Computed values

| compound | method | remark | result |
|---|---|---|---|
| crystalline HfW on top of a-Al2O3 | r2SCAN | a learned potential made the glass; this method failed its lab check | metal gate effective work function 3.863 eV |
| GeS monolayer supported on Au(110) | r2SCAN+rVV10 with HSE06 band edges | this method failed a lab check: a barrier's change between two contacts, against spectra | barrier height ΦBn 1.013 eV; barrier height ΦBp 1.387 eV |
| Pt(001) on a TiSi(210) (FeB type) substrate | r2SCAN+rVV10 | this method failed its lab check | reversible work per unit area to separate the interface into two free surfaces 4.70 J m-2; metal–substrate work of adhesion Wa (not exceeding 2σ_metal) 4.70 J m-2; equilibrium contact angle 28 degrees |
| rock-salt NdN(100)/anti-PbCl2-type Cs2S(100) junction | r2SCAN+rVV10 | - | work per unit area to separate the interface into two free surfaces 0.31 J m-2; closest atomic contact across the interface 3.08 angstrom; potential step due to the interface dipole 1.91 eV |
| crystalline Zr3Sc on top of a-Al2O3, interfacial oxygen 7 nm⁻² | r2SCAN | a learned potential made the glass; this method failed its lab check | metal gate effective work function 3.287 eV |
| tetragonal BaHfN2(001)/rhombohedral Ba3As2O8(0001) junction | r2SCAN+rVV10 with HSE06 band edges | - | valence-band offset (BaHfN2 minus Ba3As2O8) 3.68 eV; conduction-band offset (BaHfN2 minus Ba3As2O8) -0.45 eV |
| MgAu on top of ZnO(10-10) | r2SCAN with HSE06 band edges | this method failed its lab check | barrier height ΦBn -0.03 eV; barrier height ΦBp 2.53 eV |
| cubic Ir(111) deposited on trigonal HfS2(0001) | r2SCAN+rVV10 with HSE06 band edges | this method failed a lab check: a barrier's change between two metals on one substrate | barrier height ΦBn 0.32 eV; barrier height ΦBp 1.53 eV |
| YCu2 on O-terminated diamond(110) | r2SCAN | - | interface energy E_int -1.81 J m-2 |
| WSi2N4 monolayer supported on Cu(100) | r2SCAN+rVV10 | - | work of separation without relaxation 0.495 J m-2; interlayer spacing at the contact 2.885 angstrom; contact work function 4.598 eV; vacuum level shift on adding the 2D layer -1.050 eV |
| PdSn on BeTe(001) | r2SCAN with HSE06 band edges | this method failed its lab check | barrier height ΦBn 1.80 eV; barrier height ΦBp 0.61 eV |
| a-Sc0.8Ti0.2O0.97N0.42/SiGe insulator-semiconductor interface | dielectric-dependent PBE0 | a learned potential made the glass; this method failed its lab check | calculated band-gap energy of the gate insulator 3.844 eV |